elemental silicon-I, Be_Si, charge -1, C3v but nearly Td symmetry / RPBE at r2SCAN's lattice / mean Be–Si distance over 3 neighbors of the defect Be atom in a 64-site cell 2.198 angstrom
amorphous indium gallium zinc oxide with an atomic ratio of In:Ga:Zn = 4:2:3, Ga atom (bonded to 5 O at 1.85 to 2.31 Å), defect-free, quenched sample 6 / LAK on r2SCAN geometries (remark: such values missed their lab check; a learned potential made the glass) / NQCC C_Q for Ga-71 17.0 MHz
short-circuited Pt(001)/PbTiO3(001)/Pt(001) capacitor with a tetragonal P4mm film, 17 cation planes thick, ending in PbO, fcc Pt strained to fit the film, abrupt single-domain model, with Sr in place of all the outermost cations at its top interface / LDA on r2SCAN+rVV10 geometries (remark: not checked against measurements) / E_up − E_down per unit area 0.16 J/m2
bare (110)-oriented molybdenum surface, Cl atom (bonded to 3 Mo of the surface; one of 3 alike) of reacted PCl3 (split into P (on Mo) and 3 × Cl (on Mo)), coverage 0.89 per nm² / r2SCAN ΔSCF on r2SCAN+rVV10 geometries (remark: its lab check passed, but had no case like this; other products may be lower) / Cl 2p3/2 core-electron binding energy (CEBE) from E_F on a scale anchored to one measured line 199.31 eV
0.25 ML O(fcc)/Ir(111)-(2×2), surface Ir atom (bonded to O and 9 Ir, and to O of the adsorbate; 1.1 Å below the adsorbate-free surface's top heavy atom; one of 2 alike) beside adsorbed atomic O, coverage 0.98 per nm² / r2SCAN ΔSCF on r2SCAN+rVV10 geometries / Ir 4f7/2 core-electron binding energy (CEBE) from E_F on a scale anchored to one measured line 61.02 eV / Ir 4f7/2 chemical shift referenced to the substrate's own Ir 4f7/2 line 0.21 eV / Ir 4f7/2 initial-state shift vs. the substrate line 0.16 eV / Ir 4f7/2 XPS shift due to final-state effects, measured from the substrate's own peak 0.05 eV
diamond-cubic germanium (#227), Ge_i, at the measured lattice, charge +1, spin 1/2, about Cs symmetry, nucleus: Ge with 4 Ge at 2.44 to 2.45 Å, 5.68 Å from the atom with the most spin, mean of 2 alike / hybrid DFT (HSE06) (remark: this charge is never the stable one) / site spin magnetisation (Voronoi-cell integration) 0.023 electrons / integrated s spin density inside the atomic PAW sphere 0.004 electrons / l = 1 component of the spin population in the atom's PAW sphere 0.013 electrons
gas-phase reaction SiBr3CH3 → SiBr3 + CH3 / a collision-limit estimate on ωB97M(2)//PBE0-D3(BJ) with Lindemann falloff (remark: not checked against measurements) / log10 of the upper-bound rate coefficient in s⁻¹ (300 °C, 100 Pa N2 buffer gas) -16.4
scandium trialuminide (#221), Nb solute atom at an Sc lattice site, coherent TB on (111),, a mirror twin / r2SCAN (VASP) (remark: not checked against measurements; the reference site may not be converged) / segregation energy at the site closest to the fault plane (negative = bound) 0.114 eV / ΔE_seg (most favorable site near the fault, negative = segregation favored) 0.007 eV / change in the fault energy per 1% of sites (of the Sc sites, estimated for a dilute random solution) 1.4 mJ/m²
the gas-phase dissociative ionization e⁻ + AlF(OH) → Al(OH)⁺ + F + 2 e⁻ / B2GP-PLYP-D3(BJ)//ωB97X-D3(BJ) (remark: not checked against measurements) / minimum energy thermochemically required for the reaction at 0 K 13.50 eV
an intermediate of the gas-phase ligand exchange Al(C2H5)3 + AlH3 → AlH(C2H5)2 + AlH2(C2H5), singlet, with both the old and the new bonds / r2SCAN-D4//ωB97X-D3(BJ) (remark: not checked against measurements) / enthalpy relative to the separated reactants at 298 K -131.7 kJ mol⁻¹
H-covered Si(001)-2×1, with its top layer of Ge, reaction H* + H* → H2(g) (recombinative desorption) at neighbouring atoms of two dimers in one row (Ge-H and Ge-H), 2.36 nm² cell / transition-state theory on HSE06-D3(BJ)//r2SCAN+rVV10 (remark: r2SCAN+rVV10 missed its lab check on barriers) / log10[k(400 °C)/s⁻¹] 1.5 / log10[k(600 °C)/s⁻¹] 4.4 / log10[k(800 °C)/s⁻¹] 6.3 / log10[k(1000 °C)/s⁻¹] 7.6
elementary step Si2H6_ad → 2 SiH3_ad on Si-terminated Mo3Si(110) / RPBE//rev-vdW-DF2 (remark: an earlier saddle may be higher) / E_TS − E(gas-phase reactant) -0.71 eV
zinc-blende boron monophosphide, Ru_i / DFT (r2SCAN) (remark: the spin is unsure; a lower state may be missing) / unpaired-electron count n_unp at a net charge of +2 0.0 / unpaired-electron count n_unp at a net charge of +1 1 / unpaired-electron count n_unp at a net charge of 0 2 / unpaired-electron count n_unp at a net charge of -1 1 / on-site magnetic moment of Ru in the +1 charge state, integrated over the PAW sphere 0.45 Bohr magnetons / on-site magnetic moment of Ru in the 0 charge state, integrated over the PAW sphere 0.79 Bohr magnetons
the reaction BH2OH* → BH2* + OH* on Ru(0001) / rev-vdW-DF2 (remark: this method missed its lab check) / reaction barrier measured from the adsorbed reactant 1.35 eV / E_TS − E(gas-phase reactant) -0.78 eV
polar o-phase (Pca21) Hf0.5Zr0.5O2 (001) film with 3 layers of metal ions and vacuum on both sides, polar axis c, Hf and Zr in alternate planes, 1×2 cell, with 1 × (O²⁻ added on the positive face and O²⁻ taken off on the negative face) per 53 Å² cell, faces named by its polarization as cut / r2SCAN+rVV10 (remark: not checked against measurements; the film left that phase as it relaxed, and what it became depends on the search) / half the slab's total excess 2D stress along the 5.04 Å lattice vector (tensile positive) 0.10 N/m / excess in-plane normal force per unit width per face perpendicular to the 5.04 Å cell edge (positive in tension) 2.25 N/m / absolute in-plane excess shear stress per surface parallel to the 5.04 Å cell edge 2.14 N/m
monoclinic (P21/c) Hf0.5Zr0.5O2 with W on 6.25% of the cation sites and compensating vacancies on 3.12% of the cation sites, stress-free, one quasi-random Zr15Hf14W2O64 cell / r2SCAN+rVV10 (remark: not checked against measurements) / min(a_pc, b_pc, c_pc) 5.102 angstrom / intermediate pseudocubic lattice parameter 5.184 angstrom / largest of the three pseudocubic cell lengths 5.273 angstrom